Simulation summary

At the r2SCAN level, α-CuGaO2 shows a D_calc of 6.30 g/cc, a formation energy with respect to competing phases of -15 meV/atom and a cohesive energy of 4.61 eV/atom. As measured, it has a density of 6.034 g/cm³ (X-ray).

At the r2SCAN level, ZrGeTe4 (No. 36) shows a D_calc of 5.93 g/cc, a formation energy with respect to competing phases of -35 meV/atom and a cohesive energy of 3.71 eV/atom.

According to r2SCAN+rVV10, K2F3 (I4/mmm) has a D_calc of 2.50 g/cc, a formation energy with respect to competing phases of 33 meV/atom and a cohesive energy of 3.31 eV/atom.

At the r2SCAN+rVV10 level, Li2In2GeSe6 (No. 9) shows a D_calc of 4.63 g/cc, a formation energy with respect to competing phases of 6 meV/atom and a cohesive energy of 3.44 eV/atom. In experiments on it, the density is 4.642 g/cm³ (monoclinic, X-ray density).

According to PBEsol, Mg2RhAs (No. 216) has a D_calc of 5.90 g/cc and a D(EF) of 0.26 per eV per atom.

At the r2SCAN+rVV10 level, Li2BiI2 (No. 164) shows a D_calc of 4.75 g/cc, a formation energy with respect to competing phases of 54 meV/atom and a cohesive energy of 2.78 eV/atom.

According to r2SCAN+D4, NbIO2F4 (No. 5) has a D_calc of 4.27 g/cc and a formation energy with respect to competing phases of 50 meV/atom.

At the r2SCAN level, Na2ZnSnO4 (No. 10) shows a D_calc of 5.35 g/cc, a formation energy with respect to competing phases of 32 meV/atom and a cohesive energy of 4.10 eV/atom.

According to r2SCAN+rVV10, HgGa2Se2 (P-6m2) has a D_calc of 6.33 g/cc and a cohesive energy of 2.94 eV/atom.

According to r2SCAN+rVV10, Cu9S5 (No. 166) has a D_calc of 5.99 g/cc, a formation energy with respect to competing phases of 71 meV/atom, a cohesive energy of 3.92 eV/atom and a D(EF) of 0.33 per eV per atom. Experimentally, Cu9S5 (digenite) has a density of 5.706 g/cm³ (calculated from X-ray cell).

At the r2SCAN level, Sr5Cu6ThO12 (No. 12) shows a D_calc of 6.50 g/cc, a formation energy with respect to competing phases of 49 meV/atom, a cohesive energy of 5.11 eV/atom and a D(EF) of 0.15 per eV per atom.

At the r2SCAN+rVV10 level, HgWO4 (No. 13) shows a D_calc of 9.62 g/cc, a formation energy with respect to competing phases of 14 meV/atom and a cohesive energy of 5.15 eV/atom. Experiment gives HgWO4 (monoclinic, C2/c) a density of 9.212 g/cm³.

At the r2SCAN+rVV10 level, SrI2 (Pnma) shows a D_calc of 4.12 g/cc. When SrI2 (Pbca) is measured, the density is 4.54 g/cm³ (288 to 298 K).

According to r2SCAN+rVV10, Cd2SbP2Br (No. 15) has a D_calc of 5.18 g/cc, a formation energy with respect to competing phases of 31 meV/atom and a cohesive energy of 2.68 eV/atom.

According to r2SCAN+rVV10, Au2SnBr6 (No. 70) has a D_calc of 5.81 g/cc, a formation energy with respect to competing phases of 69 meV/atom and a cohesive energy of 2.62 eV/atom.

According to r2SCAN, LuScAl2O6 (P31m) (no spin) has a D_calc of 5.74 g/cc and a cohesive energy of 6.81 eV/atom.